Calculated properties

Formula  Theory  Remark  Result
glassy S-Te-Ge-Se (44 at.% Te, 5 at.% Ge and 5 at.% Se, balance S)  r2SCAN+rVV10  a learned potential made the glass  density 4.226 g/cm³; Young's modulus 16.1 GPa; mean coordination 2.22; mean bond length 2.464 Å; formation energy 0.0709 eV/atom
glassy IGO (Ga:In = 54:46)  r2SCAN+rVV10  a learned potential made the glass  density 6.064 g/cm³; Young's modulus 109 GPa; mean coordination of the cations 5.05; mean bond length 2.023 Å; formation energy -1.90 eV/atom
glassy Te-As-Ge (21 at.% As and 15 at.% Ge, balance Te)  r2SCAN+rVV10  a learned potential made the glass  density 5.360 g/cm³; Young's modulus 20.5 GPa; mean coordination 2.59; mean bond length 2.656 Å; formation energy 0.0824 eV/atom
amorphous Ge47Se36Te17  r2SCAN with HSE06's shift  a learned potential made the glass  refractive index at 1550 nm 3.982